Calculated properties

| compound | system | functional | remark | result |
|---|---|---|---|---|
| the gas-phase reaction Nb(CH3)3Cl2 → Nb(CH2)(CH3)Cl2 + CH4 | - | CCSD(T)//PBE0-D3(BJ) | the same calculation in ωB97M-V missed its lab check on main-group barriers | enthalpy of activation at 298 K for a single step 137.4 kJ/mol |
| gas-phase reaction InCp + H2O → In(OH) + CpH | - | PBE0-D3(BJ) | not checked against measurements; the saddle lies below the separated products; the barrier from the reactants' complex may be much higher | apparent enthalpy barrier of the single step at 298 K, relative to infinitely separated reactants 55.7 kJ/mol; activation entropy at 298 K and 1 bar for a single step, relative to separated reactants -128 J/(mol K) |
| gas-phase reaction Si2Cl6 + HF → Si(SiCl3)FCl2 + HCl | - | CCSD(T)//PBE0-D3(BJ) | not checked against measurements; the barrier from the reactants' complex may be much higher | apparent enthalpy barrier of the single step at 298 K, relative to infinitely separated reactants 112.0 kJ/mol |
| gas-phase reaction Cu(iPr-amd) → CuH + CH3CH(CH3)NC(CH3)NC(CH3)CH3 | iPr-amd: N,N'-diisopropylacetamidinate | PBE0-D3(BJ) | the same calculation in ωB97M-V missed its lab check on main-group barriers; the saddle lies below the separated products | enthalpy of activation at 298 K for a single step 56.9 kJ/mol; ΔS‡ at 298 K and 1 bar for one step -17 J/(mol K) |
| gas-phase reaction Si(OEt)4 + H2S → Si(OEt)3(SH) + EtOH | - | ωB97M(2)//PBE0-D3(BJ) | not checked against measurements; the barrier from the reactants' complex may be much higher | apparent enthalpy barrier of the single step at 298 K, relative to infinitely separated reactants 124.9 kJ/mol |
| the gas-phase ligand exchange AlH(CH3)2 + SiH2Cl2 → AlH2(CH3) + SiHCl2CH3 | - | PBE0-D3(BJ)//ωB97X-D3(BJ) | not checked against measurements | ΔH‡(298 K) relative to separated reactants on the singlet surface 49.7 kJ/mol |
| gas-phase reaction AlH2I → AlI + H2 | - | PBE0-D3(BJ) | the same calculation in ωB97M-V missed its lab check on main-group barriers | enthalpy of activation at 298 K for a single step 281.2 kJ/mol; ΔS‡ at 298 K and 1 bar for one step 8 J/(mol K) |
| the gas-phase reaction BMe2(NHMe) → BHMe2 + HN=CH2 | - | ωB97M(2)//PBE0-D3(BJ) | not checked against measurements | ΔH‡ (298 K), one step 256.7 kJ/mol |
| gas-phase reaction Si(iPr)F3 → SiHF3 + propene | - | PBE0-D3(BJ) | not checked against measurements | ΔH‡ (298 K), one step 338.3 kJ/mol; Δ‡S (one step, 298 K, 1 bar) -3 J/(mol K) |
| gas-phase reaction SiMe3Cl + H2O → SiMe2Cl(OH) + CH4 | - | CCSD(T)//PBE0-D3(BJ) | not checked against measurements; the barrier from the reactants' complex may be much higher | apparent enthalpy barrier of the single step at 298 K, relative to infinitely separated reactants 191.4 kJ/mol |
| gas-phase ligand-exchange reaction MoF6 + Si2H6 → MoHF5 + SiH3SiH2F | - | r2SCAN-D4//ωB97X-D3(BJ) | not checked against measurements | ΔH‡(298 K) relative to separated reactants on the singlet surface 87.6 kJ/mol |
| gas-phase reaction Hf(MeCp)2Me(OMe) + HF → Hf(MeCp)MeF(OMe) + MeCpH | - | PBE0-D3(BJ) | not checked against measurements; the barrier from the reactants' complex may be much higher | apparent enthalpy barrier of the single step at 298 K, relative to infinitely separated reactants 40.9 kJ/mol; activation entropy at 298 K and 1 bar for a single step, relative to separated reactants -138 J/(mol K) |
| BCl2 + SiCl4 abstraction channel of the gas-phase BCl3 + SiCl3 reaction | - | CCSD(T)//ωB97X-D3(BJ) | the same calculation in ωB97M-V missed its lab check on activation energies | ΔH‡ (298 K, doublet path, vs. separated reactants) 62.8 kJ/mol |
| the gas-phase reaction GaCl2(NHEt) → GaCl2(NH2) + C2H4 | - | ωB97M(2)//PBE0-D3(BJ) | not checked against measurements | ΔH‡ (298 K), one step 315.2 kJ/mol |
| gas-phase reaction Si(CH3)3(NHSi(CH3)3) + SiH3OH → Si(CH3)3(OSiH3) + Si(CH3)3(NH2) | second reactant: a molecular model of a lone silanol, in its smallest model; surface modeled: silica | ωB97M-V//ωB97X-D3(BJ) | not checked against measurements | ΔH‡(298 K) relative to separated reactants on the singlet surface 74.7 kJ/mol |
| the gas-phase silylation SiHCl3 + Si2H6 → SiH3SiCl3 + SiH4 | - | PW6B95-D3(BJ)//ωB97X-D3(BJ) | not checked against measurements | ΔH‡(298 K) relative to separated reactants on the singlet surface 237.3 kJ/mol |
| the gas-phase reaction SiCl(CH3)3 + SiH3OH → Si(CH3)3(OSiH3) + HCl | second reactant: a molecular model of a lone silanol, in its smallest model; surface modeled: silica | ωB97M-V//ωB97X-D3(BJ) | not checked against measurements | ΔH‡(298 K) relative to separated reactants on the singlet surface 100.9 kJ/mol |
| gas-phase ligand-exchange reaction BBr3 + SiH2Cl2 → BBr2Cl + SiH2BrCl | - | PW6B95-D3(BJ)//ωB97X-D3(BJ) | not checked against measurements | ΔH‡(298 K) relative to separated reactants on the singlet surface 101.7 kJ/mol |
| gas-phase oxidative-addition pathway from RhCl(PF3) + NH3 to RhH(NH2)Cl(PF3) | - | PBE0-D3(BJ)//ωB97X-D3(BJ) | the same calculation in ωB97M-V missed its lab check on activation energies | ΔH‡(298 K) relative to separated reactants on the singlet surface 4.9 kJ/mol |
| the gas-phase reaction Hf(OiPr)4 + NH3 → Hf(NH2)(OiPr)3 + iPrOH | - | PBE0-D3(BJ) | not checked against measurements; the saddle lies below the separated products; the barrier from the reactants' complex may be much higher | apparent enthalpy barrier of the single step at 298 K, relative to infinitely separated reactants 32.5 kJ/mol; activation entropy at 298 K and 1 bar for a single step, relative to separated reactants -186 J/(mol K) |
| gas-phase reaction Ga(NiPr2)3 → GaH(NiPr2)2 + iPrN=CMe2 | - | PBE0-D3(BJ) | not checked against measurements | ΔH‡ (298 K), one step 147.9 kJ/mol; Δ‡S (one step, 298 K, 1 bar) -18 J/(mol K) |
| gas-phase reaction AsH2(OiPr) → AsH3 + Me2CO | - | CCSD(T)//PBE0-D3(BJ) | not checked against measurements | ΔH‡ (298 K), one step 274.1 kJ/mol |
| gas-phase reaction PCl3 + H2O → PCl2(OH) + HCl | - | CCSD(T)//PBE0-D3(BJ) | not checked against measurements; the barrier from the reactants' complex may be much higher | apparent enthalpy barrier of the single step at 298 K, relative to infinitely separated reactants 187.2 kJ/mol |
| gas-phase protolysis Ni(CH2CHCH2)Cp + HCOOH → Ni(CH2CHCH2)(HCOO) + CpH | - | ωB97M-V//ωB97X-D3(BJ) | this method missed its lab check on activation energies; part of the path wasn't followed, so the barrier may be higher | ΔH‡(298 K) relative to separated reactants on the singlet surface 59.1 kJ/mol |
| gas-phase reaction Ti(NEtMe)4 → TiH(NEtMe)3 + MeN=CHMe | - | ωB97M-V//PBE0-D3(BJ) | not checked against measurements | ΔH‡ (298 K), one step 177.8 kJ/mol; Gibbs activation energy of the one-step reaction at 298 K and 1 bar 187 kJ/mol; Gibbs activation energy of the one-step reaction at 500 K and 1 bar 191 kJ/mol; Gibbs activation energy of the one-step reaction at 700 K and 1 bar 194 kJ/mol |
| gas-phase reaction Bi(OiPr)3 + H2O → Bi(OH)(OiPr)2 + iPrOH | - | PBE0-D3(BJ) | not checked against measurements; the barrier from the reactants' complex may be much higher | apparent enthalpy barrier of the single step at 298 K, relative to infinitely separated reactants 11.0 kJ/mol; activation entropy at 298 K and 1 bar for a single step, relative to separated reactants -150 J/(mol K) |
| gas-phase reaction CH2ICHO → CH2CO + HI | - | r2SCAN-D4//ωB97M-V | the same calculation in ωB97M-V missed its lab check on main-group barriers | enthalpy of activation at 298 K for a single step 165.2 kJ/mol |
| gas-phase reaction SiMe3(NEt2) + NH3 → SiMe3(NH2) + HNEt2 | - | r2SCAN-D4//PBE0-D3(BJ) | not checked against measurements; the barrier from the reactants' complex may be much higher | apparent enthalpy barrier of the single step at 298 K, relative to infinitely separated reactants 128.6 kJ/mol |
| gas-phase reaction BH2N(C(CH3)(NCH3))(CH3) → CH3NC(CH3)NCH2 + BH3 | - | optB88-vdW//PBE0-D3(BJ) | the same calculation in ωB97M-V missed its lab check on main-group barriers; the saddle lies below the separated products | enthalpy of activation at 298 K for a single step 122.0 kJ/mol |
| gas-phase reaction Al(CH3CH(CH2)CH3)2(hfac) → AlH(CH3CH(CH2)CH3)(hfac) + CH3C(CH2)CH3 | hfac: hexafluoroacetylacetonate | RPBE//PBE0-D3(BJ) | the same calculation in ωB97M-V missed its lab check on main-group barriers | enthalpy of activation at 298 K for a single step 166.4 kJ/mol |
| vapor-phase conversion of Si(CH3)3(N(CH3)2) to SiCl(CH3)2(N(CH3)2) through ligand exchange with SiH2Cl2 (coproduct SiH2ClCH3) | - | r2SCAN-D4//ωB97X-D3(BJ) | not checked against measurements | ΔH‡(298 K) relative to separated reactants on the singlet surface 179.7 kJ/mol |
| gas-phase oxygen transfer Ru(chd)(CO)2 + N2O → RuO(chd)(CO)2 + N2 | chd: 1,3-cyclohexadiene | ωB97M-V//ωB97X-D3(BJ) | this method missed its lab check on activation energies; a lower saddle may exist | ΔH‡(298 K) relative to separated reactants on the singlet surface 116.8 kJ/mol |